Computed values

* N in place of O at the 180° domain wall on (010) in polar orthorhombic (Pca21) HfO2, with the tetragonal pattern reversed and the polar layers in register, which is locally Pbca, at +1% biaxial strain across the polar axis, charge -1, defect at (0.25, 0.75, 0.25) of the non-polar parent's cell, 3-fold O site, one defect per 53 Å² of wall, wall moving with oxygen crossing the cation plane: r2SCAN+rVV10 (remark: not checked against measurements; uncorrected for its images' field, which can attract the wall) activation energy of the single wall step that crosses the defect, taken in the easier direction 0.845 eV, barrier to the wall stepping through the defect in the less favourable direction 0.900 eV, maximum cumulative energy rise as the domain wall passes the defect, easier direction 0.922 eV, overall DW propagation barrier across the defect site (harder direction) 0.955 eV
* a vacancy of O at the 180° domain wall on (100) in tetragonal BaTiO3, with a and b clamped to SrTiO3, charge +2, defect at (0, 0.5, 0.5) of the non-polar parent's cell, one defect per 65 Å² of wall, wall moving held flat: r2SCAN+rVV10 (remark: not checked against measurements; uncorrected for its images' field, which can attract the wall) activation energy of the single wall step that crosses the defect, taken in the easier direction 0.248 eV, barrier to the wall stepping through the defect in the less favourable direction 0.279 eV, maximum cumulative energy rise as the domain wall passes the defect, easier direction 0.337 eV, overall DW propagation barrier across the defect site (harder direction) 0.337 eV
* Y in place of Al at the 180° domain wall on (21-30) in wurtzite AlN, an IDB* with a kink every 2½ cells, whose step moves those kinks, at +2% biaxial strain across the polar axis, charge 0, one defect per 82 Å² of wall: r2SCAN+rVV10 (remark: not checked against measurements) activation energy of the single wall step that crosses the defect, taken in the easier direction 0.632 eV, barrier to the wall stepping through the defect in the less favourable direction 0.655 eV, maximum cumulative energy rise as the domain wall passes the defect, easier direction 0.992 eV, overall DW propagation barrier across the defect site (harder direction) 1.058 eV, activation energy for motion of an equal area of pristine domain wall 0.835 eV
* boron substituting for aluminum at the 180-degree domain wall on (21-30) in wurtzite AlN, charge state 0, one defect per 83 Å² of an IDB* kinked every 2½ cells, wall step displacing the kinks, +4% biaxial strain perpendicular to the polarization: r2SCAN+rVV10 (remark: not checked against measurements) activation energy of the single wall step that crosses the defect, taken in the easier direction 0.656 eV, barrier to the wall stepping through the defect in the less favourable direction 0.686 eV, maximum cumulative energy rise as the domain wall passes the defect, easier direction 0.873 eV, overall DW propagation barrier across the defect site (harder direction) 0.873 eV, activation energy for motion of an equal area of pristine domain wall 0.665 eV
* O-site vacancy at the (010)-plane 180° domain wall in Pca2₁ orthorhombic HfO₂, with the tetragonal pattern reversed and the polar layers in register, which is locally Pbca, charge +2, defect at (0.25, 0.75, 0.25) of the non-polar parent's cell, 3-fold O site, one defect per 53 Å² of wall, wall moving with oxygen staying in its cation tetrahedron: r2SCAN on r2SCAN+rVV10 geometries (remark: not checked against measurements; the top may be too high, as the path runs back on itself; uncorrected for its images' field, which can attract the wall) activation energy of the single wall step that crosses the defect, taken in the easier direction 0.632 eV, barrier to the wall stepping through the defect in the less favourable direction 0.711 eV, maximum cumulative energy rise as the domain wall passes the defect, easier direction 2.162 eV, overall DW propagation barrier across the defect site (harder direction) 2.162 eV
* N_O point defect in R3c LiNbO₃, located at the 180° domain wall with wall plane (11-20), wall of Y type, charge -1, defect at (0.875, 0.25, 0.625) in the non-polar parent phase's rhombohedral cell, coverage of one defect per 82 Å² of wall: r2SCAN on r2SCAN+rVV10 geometries (remark: not checked against measurements; uncorrected for its images' field, which can attract the wall) activation energy of the single wall step that crosses the defect, taken in the easier direction 0.185 eV, barrier to the wall stepping through the defect in the less favourable direction 0.189 eV, maximum cumulative energy rise as the domain wall passes the defect, easier direction 0.296 eV, overall DW propagation barrier across the defect site (harder direction) 0.297 eV
* gallium vacancy point defect sitting on the 180° wall between polar domains, wall plane (21-30), in GaN with the wurtzite (B4) structure, IDB*-type boundary kinked every 2½ cells, advancing by displacement of its kinks, defect in the -3 charge state, 87 Å² of wall per defect: HSE06 on r2SCAN+rVV10 geometries (remark: not checked against measurements; uncorrected for its images' field, which can attract the wall) activation energy of the single wall step that crosses the defect, taken in the easier direction 0.383 eV, barrier to the wall stepping through the defect in the less favourable direction 0.387 eV, maximum cumulative energy rise as the domain wall passes the defect, easier direction 1.719 eV, overall DW propagation barrier across the defect site (harder direction) 1.922 eV
* Hf on the Zr sublattice at the 180° domain boundary on (010) in polar orthorhombic Hf₀.₅Zr₀.₅O₂ (Pca2_1, No. 29), wall propagation with O ions staying in their original cation tetrahedra, tetragonal pattern conserved, in-register polar layers, layer-by-layer cation alternation along the c axis, defect in charge state 0 at (0.5, 0, 0.5) of the nonpolar parent phase's cell, 1 defect per 53 Å² of domain wall: HSE06 on r2SCAN+rVV10 geometries (remark: not checked against measurements) activation energy of the single wall step that crosses the defect, taken in the easier direction 0.167 eV, barrier to the wall stepping through the defect in the less favourable direction 0.183 eV, maximum cumulative energy rise as the domain wall passes the defect, easier direction 0.188 eV, overall DW propagation barrier across the defect site (harder direction) 0.190 eV, activation energy for motion of an equal area of pristine domain wall 0.145 eV
* vacancy of Li at the 180° domain wall on (11-20) in R3c LiTaO3, wall of Y type, charge -1, defect at (0.25, 0.25, 0.25) in the non-polar parent phase's rhombohedral cell, coverage of one defect per 81 Å² of wall: PBEsol on r2SCAN+rVV10 geometries (remark: not checked against measurements; uncorrected for its images' field, which can attract the wall) activation energy of the single wall step that crosses the defect, taken in the easier direction 0.068 eV, barrier to the wall stepping through the defect in the less favourable direction 0.093 eV, maximum cumulative energy rise as the domain wall passes the defect, easier direction 0.163 eV, overall DW propagation barrier across the defect site (harder direction) 0.164 eV
* Gd on the Zr sublattice at the 180° domain boundary on (010) in polar orthorhombic ZrO₂ (Pca2_1, No. 29), wall without tetragonal-mode reversal or polar-layer shift, moving with O kept inside its cation tetrahedron, one q = -1 defect per 54 Å² of wall, located at (0, 0, 0) in the non-polar parent cell: HSE06 on r2SCAN+rVV10 geometries (remark: not checked against measurements; the wall slides freely from some places; uncorrected for its images' field, which can attract the wall) activation energy of the single wall step that crosses the defect, taken in the easier direction 0.089 eV, barrier to the wall stepping through the defect in the less favourable direction 0.195 eV, maximum cumulative energy rise as the domain wall passes the defect, easier direction 0.241 eV, overall DW propagation barrier across the defect site (harder direction) 0.314 eV
* aluminum replacing hafnium paired with a vacancy of oxygen at the 180-degree domain wall on (110) in polar orthorhombic (Pca21) HfO₂, with the tetragonal pattern reversed and the polar layers in register, charge +1, defect at (0, 0, 0) and (0.25, -0.25, 0.25) of the non-polar parent's cell, 3-fold O site, one defect per 73 Å² of wall, wall moving with oxygen crossing the cation plane: PBEsol on r2SCAN+rVV10 geometries (remark: not checked against measurements; depends on the cell's width; an upper bound; uncorrected for its images' field, which can attract the wall) activation energy of the single wall step that crosses the defect, taken in the easier direction 0.207 eV, barrier to the wall stepping through the defect in the less favourable direction 0.863 eV, maximum cumulative energy rise as the domain wall passes the defect, easier direction 1.012 eV, overall DW propagation barrier across the defect site (harder direction) 1.012 eV
* yttrium substituting for gallium at the 180-degree domain wall on (21-30) in wurtzite GaN, IDB*-type boundary kinked every 2½ cells, advancing by displacement of its kinks, defect in the 0 charge state, 87 Å² of wall per defect: HSE06 on r2SCAN+rVV10 geometries (remark: not checked against measurements) activation energy of the single wall step that crosses the defect, taken in the easier direction 0.854 eV, barrier to the wall stepping through the defect in the less favourable direction 0.869 eV, maximum cumulative energy rise as the domain wall passes the defect, easier direction 1.285 eV, overall DW propagation barrier across the defect site (harder direction) 1.369 eV, activation energy for motion of an equal area of pristine domain wall 1.137 eV
* Sr in place of Al at the 180° domain wall on (10-10) in wurtzite AlN, the zigzag inversion boundary IDB*, charge -1, one defect per 93 Å² of wall, wall moving held flat: r2SCAN+rVV10 (remark: not checked against measurements; uncorrected for its images' field, which can attract the wall) activation energy of the single wall step that crosses the defect, taken in the easier direction 3.518 eV, barrier to the wall stepping through the defect in the less favourable direction 3.795 eV, maximum cumulative energy rise as the domain wall passes the defect, easier direction 3.743 eV, overall DW propagation barrier across the defect site (harder direction) 3.838 eV
* Sc in place of Al paired with Sc in place of Al at the 180° domain wall on (10-10) in wurtzite AlN, the zigzag inversion boundary IDB*, charge 0, defect at (0.333, 0.667, 0) and (0.333, -0.333, 0) of the non-polar parent's cell, one defect per 93 Å² of wall, wall moving held flat: LDA on r2SCAN+rVV10 geometries (remark: not checked against measurements) activation energy of the single wall step that crosses the defect, taken in the easier direction 2.787 eV, barrier to the wall stepping through the defect in the less favourable direction 2.992 eV, maximum cumulative energy rise as the domain wall passes the defect, easier direction 3.111 eV, overall DW propagation barrier across the defect site (harder direction) 3.146 eV, activation energy for motion of an equal area of pristine domain wall 2.976 eV
* oxygen substituting for nitrogen at the 180-degree domain wall on (10-10) in wurtzite AlN, IDB* zigzag wall, q = +1, 93 Å² of wall per defect, wall kept planar as it moves: r2SCAN on r2SCAN+rVV10 geometries (remark: not checked against measurements; uncorrected for its images' field, which can attract the wall) activation energy of the single wall step that crosses the defect, taken in the easier direction 2.919 eV, barrier to the wall stepping through the defect in the less favourable direction 3.133 eV, maximum cumulative energy rise as the domain wall passes the defect, easier direction 3.248 eV, overall DW propagation barrier across the defect site (harder direction) 3.283 eV
* hafnium substituting for aluminum at the 180-degree domain wall on (11-20) in wurtzite AlN, armchair inversion domain wall, charge state q = +1, areal defect density 1/(107 Å²), flat-wall motion: r2SCAN on r2SCAN+rVV10 geometries (remark: not checked against measurements; uncorrected for its images' field, which can attract the wall) activation energy of the single wall step that crosses the defect, taken in the easier direction 1.789 eV, barrier to the wall stepping through the defect in the less favourable direction 1.789 eV, maximum cumulative energy rise as the domain wall passes the defect, easier direction 2.070 eV, overall DW propagation barrier across the defect site (harder direction) 2.070 eV